GaS (space group R$\bar{3}$m, rhombohedral)
functional: LDA
energy of formation: -0.7 eV per atom
measured: GaS (P63/mmc): formation enthalpy = -46.4 kcal/mol (298 K, combustion calorimetry)

Pt$_5$Zn$_3$ (space group R$\bar{3}$m, rhombohedral)
functional: PET-MAD-S 1.6 (machine-learned potential)
energy of formation: -0.4 eV per atom

MnPd$_2$Ga (space group Fm$\bar{3}$m, cubic)
functional: r²SCAN
energy of formation: -0.6 eV per atom
measured: formation enthalpy = -218 kJ/mol (L21)

CuIn$_3$As$_2$S$_2$ (space group P$\bar{4}$m2, tetragonal)
functional: TM
energy of formation: -0.3 eV per atom

Hf$_2$NbGe (space group P4/mmm, tetragonal)
functional: PET-OMAD-S (machine-learned potential)
energy of formation: -0.4 eV per atom

La$_2$GaFeO$_6$ (space group R$\bar{3}$, rhombohedral)
functional: LAK
remark: not the ground state; doubtful: it includes the strain energy of another functional's geometry
energy of formation: -3.0 eV per atom

WFe$_2$ScN (space group P4/mmm, tetragonal)
functional: optB88-vdW
remark: doubtful: it includes the strain energy of another functional's geometry
energy of formation: -0.2 eV per atom

In$_4$GaSb$_3$As$_2$ (space group R3m, rhombohedral)
functional: r²SCAN
energy of formation: -0.3 eV per atom

Zr$_2$P$_2$O (space group C2/m, monoclinic)
functional: MS0
remark: doubtful: it includes the strain energy of another functional's geometry
energy of formation: -1.8 eV per atom

BaHfTe$_3$ (space group R$\bar{3}$c, rhombohedral)
functional: HSE
energy of formation: -1.3 eV per atom

MgLaCo$_2$P$_2$ (space group P$\bar{3}$m1, trigonal)
functional: GGA-PBEsol
energy of formation: -0.8 eV per atom

YGaO2S (space group P4mm)
functional: LDA
energy of formation: -2.6 eV per atom

ScNiCoIn (space group F$\bar{4}$3m, cubic)
functional: PET-OMat-S (machine-learned potential)
energy of formation: -0.3 eV per atom

Mg$_3$O$_2$Se (space group Cc, monoclinic)
functional: GGA-PBEsol
energy of formation: -2.1 eV per atom

Ru₃ZnSiGe (space group I4/mmm)
functional: rev-vdW-DF2
remark: doubtful: it includes the strain energy of another functional's geometry
energy of formation: -0.2 eV per atom

Mg2HgZn5S8 (space group P3m1)
functional: GGA-PBEsol
energy of formation: -0.9 eV per atom

BaPtSnSi2 (space group I4mm)
functional: SevenNet-0 (machine-learned potential)
energy of formation: -0.6 eV per atom

NbW$_4$VC$_6$ (space group P$\bar{6}$m2, hexagonal)
functional: PET-OMat-S (machine-learned potential)
energy of formation: -0.2 eV per atom

Ag2In2Sb (space group P-3m1)
functional: r²SCAN+rVV10
energy of formation: 0.1 eV per atom

Br$_2$ICl (space group C2/m, monoclinic)
functional: HSE06+D3(BJ)
remark: doubtful: it relaxed to a cell whose proportions differ from the given one's by over 8%
energy of formation: -0.3 eV per atom

MgGa$_2$SiSb$_4$ (space group I$\bar{4}$2m, tetragonal)
functional: LDA
remark: doubtful: it includes the strain energy of another functional's geometry
energy of formation: -0.1 eV per atom

W$_2$Ru$_3$Ir$_3$ (space group Amm2, orthorhombic)
functional: optB86b-vdW
energy of formation: -0.3 eV per atom

CaNi$_3$ZnAl (space group P2/m, monoclinic)
functional: LDA
remark: doubtful: it includes the strain energy of another functional's geometry
energy of formation: -0.4 eV per atom

Ag$_2$CaPbCl$_6$ (space group R3, rhombohedral)
functional: r²SCAN+rVV10
energy of formation: -1.5 eV per atom

Pt$_8$AgAu (space group P2/m, monoclinic)
functional: HSE
energy of formation: 0.0 eV per atom

TlSrFCl$_2$ (space group P2$_1$/m, monoclinic)
functional: rVV10
energy of formation: -2.4 eV per atom

Mo3Rh2Co (space group P-6m2)
functional: r²SCAN
energy of formation: 0.1 eV per atom

Mg$_3$Cu$_6$AlGa$_2$ (space group C2/m, monoclinic)
functional: HSE
energy of formation: -0.1 eV per atom

La$_2$Co$_2$AlSi (space group P4mm, tetragonal)
functional: r²SCAN+rVV10
energy of formation: -0.5 eV per atom

BSCl (space group P2$_1$/m, monoclinic)
functional: r²SCAN+D3(BJ)
energy of formation: -0.8 eV per atom

In3GaNAs3 (space group Amm2)
functional: PET-OMat-S (machine-learned potential)
energy of formation: 0.0 eV per atom

ordered Nb$_2$Te$_{0.5}$S$_{0.5}$ (space group Imma, orthorhombic)
functional: r²SCAN+rVV10+SOC
energy of formation: -0.6 eV per atom